Computed values

## Ta4GaGeC2 (P-6m2)
DFT (PBEsol) results
remark: without LO-TO splitting
highest optical phonon frequency at Γ: 673 1/cm

## V4Rh (C2/m)
DFT (PBEsol) results
remark: without LO-TO splitting
highest optical phonon frequency at Γ: 301 1/cm

## K2PdNiH6 (P-3m1)
PET-OMat-S (machine-learned potential) results
remark: without LO-TO splitting
highest optical phonon frequency at Γ: 1451 1/cm

## BaZrP2 (R-3m)
PET-OMAD-S (machine-learned potential) results
remark: without LO-TO splitting
highest optical phonon frequency at Γ: 301 1/cm

## RaCd2As2 (P-3m1)
DFT (PBEsol) results
remark: without LO-TO splitting
highest optical phonon frequency at Γ: 163 1/cm

## FeRh2Al8 (Immm)
DFT (PBEsol) results
remark: not the ground state; without LO-TO splitting
highest optical phonon frequency at Γ: 394 1/cm

## ordered AlP0.4As0.6 (C2)
DFT (PBEsol) results
remark: without LO-TO splitting
highest optical phonon frequency at Γ: 419 1/cm

## Ti2IrSi2 (C2/m)
PET-OMAD-S (machine-learned potential) results
remark: without LO-TO splitting
highest optical phonon frequency at Γ: 509 1/cm

## Pd7CuAs2 (I4/mmm)
PET-OMAD-S (machine-learned potential) results
remark: without LO-TO splitting
highest optical phonon frequency at Γ: 242 1/cm

## Y2NiAl4Si2 (I4/mmm)
DFT (PBEsol) results
remark: without LO-TO splitting
highest optical phonon frequency at Γ: 403 1/cm

## Ga5AlN3Sb3 (Cm)
MACE-MPA-0 (machine-learned potential) results
remark: without LO-TO splitting
highest optical phonon frequency at Γ: 505 1/cm

## Sc4CS3 (I4/mmm)
SevenNet-l3i5 (machine-learned potential) results
remark: without LO-TO splitting
highest optical phonon frequency at Γ: 526 1/cm

## Ta3W4Mo (P4/mmm)
EAM (force field) results
remark: without LO-TO splitting
highest optical phonon frequency at Γ: 201 1/cm

## Y2ScAu2 (P4/mbm)
PET-OMAD-S (machine-learned potential) results
remark: without LO-TO splitting
highest optical phonon frequency at Γ: 167 1/cm

## SrAu5Ga (I-4m2)
DFT (PBEsol) results
remark: without LO-TO splitting
highest optical phonon frequency at Γ: 177 1/cm

## NbRuNiAl (I-4m2)
PET-OMat-S (machine-learned potential) results
remark: without LO-TO splitting
highest optical phonon frequency at Γ: 321 1/cm

## BiInS3 (Pnma)
DFT (PBEsol) results
remark: without LO-TO splitting
highest optical phonon frequency at Γ: 313 1/cm

## Cr2Fe (Fmmm)
SevenNet-0 (machine-learned potential) results
remark: without LO-TO splitting
highest optical phonon frequency at Γ: 229 1/cm

## W2RuPt (I4/mmm)
DFT (PBEsol) results
remark: without LO-TO splitting
highest optical phonon frequency at Γ: 233 1/cm

## Y2Sc4Sn3O2 (I4/mmm)
MACE-MPA-0 (machine-learned potential) results
remark: without LO-TO splitting
highest optical phonon frequency at Γ: 319 1/cm

## Ba2AgO4 (I4/mmm)
SevenNet-l3i5 (machine-learned potential) results
remark: without LO-TO splitting
highest optical phonon frequency at Γ: 483 1/cm

## HfPtPd2 (I4/mmm)
DFT (PBEsol) results
remark: without LO-TO splitting
highest optical phonon frequency at Γ: 189 1/cm

## HfNbTi2C4 (Cm)
DFT (PBEsol) results
remark: without LO-TO splitting
highest optical phonon frequency at Γ: 735 1/cm

## CaIr4Si2 (P42/mnm)
PET-OMat-S (machine-learned potential) results
remark: without LO-TO splitting
highest optical phonon frequency at Γ: 379 1/cm

## Cs2OsO2F4 (C2/m)
SevenNet-0 (machine-learned potential) results
remark: without LO-TO splitting
highest optical phonon frequency at Γ: 889 1/cm

## Y6FeSn2 (P-62m)
PET-OMat-S (machine-learned potential) results
remark: without LO-TO splitting
highest optical phonon frequency at Γ: 165 1/cm

## Ti3Ir2Pd (P4/mmm)
PET-OMat-S (machine-learned potential) results
remark: without LO-TO splitting
highest optical phonon frequency at Γ: 290 1/cm

## CsZnInP2 (C2/m)
PET-OMat-S (machine-learned potential) results
remark: without LO-TO splitting
highest optical phonon frequency at Γ: 315 1/cm

## Ta3Nb8 (C2/m)
DFT (PBEsol) results
remark: without LO-TO splitting
highest optical phonon frequency at Γ: 205 1/cm

## ordered GaP0.6As0.4 (Cm)
DFT (PBEsol) results
remark: without LO-TO splitting
highest optical phonon frequency at Γ: 367 1/cm

## Fe3Al2 (Fdd2)
MACE-MPA-0 (machine-learned potential) results
remark: without LO-TO splitting
highest optical phonon frequency at Γ: 330 1/cm

## BaGa2Si2 (Cmcm)
DFT (PBEsol) results
remark: without LO-TO splitting
highest optical phonon frequency at Γ: 382 1/cm